Computed values

When Mg on Hf's site next to Nb on Hf's site in monoclinic HfO2 (P21/c) (in its lowest form at each charge) is calculated with DFT-HSE06 (remark: the supercell may bias an open shell's anisotropy; its two charges lie on unlike sites or axes; not checked against measurements), the thermodynamic transition level ε(-1/-2) relative to the valence band maximum at a hydrostatic volumetric strain of -1.5% is 4.357 eV, the thermodynamic transition level ε(-1/-2) relative to the valence band maximum at a hydrostatic volumetric strain of +1.5% is 4.208 eV, the defect level E(-1/-2) − Ev, (001) biaxial strain of -2% is 4.445 eV, the defect level E(-1/-2) − Ev, (001) biaxial strain of +2% is 4.158 eV, the thermodynamic transition level ε(-1/-2) relative to the valence band maximum, uniaxial stress along [100] giving -1% strain is 4.327 eV and the thermodynamic transition level ε(-1/-2) relative to the valence band maximum, uniaxial stress along [100] giving +1% strain is 4.218 eV.